Calculated properties

| formula | symmetry | case | functional | remark | ²⁹Si Fermi contact term [MHz] | A_dip(²⁹Si) (A∥ = A_iso + 2A_dip) [MHz] |
|---|---|---|---|---|---|---|
| 4H-SiC | P63mc | P on Si's site next to a vacancy of Si, 4H polytype, charge -2, spin 1/2, on the hexagonal site of Si and the quasi-cubic site of Si, about C1 symmetry, nucleus: Si with 4 C at 1.83 to 1.90 Å, 1.83 Å from the atom with the most spin | HSE06 | the isotropic part lacks core polarization | 33.1 | 0.85 |
| elemental silicon | - | Pd at a substitutional site, charge -1, spin 1/2, about C1 symmetry, nucleus: Si with 4 Si at 2.35 to 2.36 Å, 6.0 Å from the atom with the most spin | HSE06 | not the lowest state that a search found; the ground state is unsure; the isotropic part lacks core polarization | -29.7 | -3.94 |
| α-quartz SiO2 | P3221 | vacancy of Si, charge -3, spin 1/2, about C1 symmetry, nucleus: Si with 4 O at 1.61 to 1.62 Å, part of the defect, 3.88 Å from the atom with the most spin | HSE06 | HSE06, which gave the structure, may spread the hole too far; the isotropic part lacks core polarization | 0.03 | -0.22 |
| β-Si3N4 | P63/m | interstitial C, charge +1, spin 1/2, about C1 symmetry, nucleus: Si with 4 N at 1.70 to 1.73 Å, 2.54 Å from the atom with the most spin | HSE06 | the isotropic part lacks core polarization | -81.4 | -5.47 |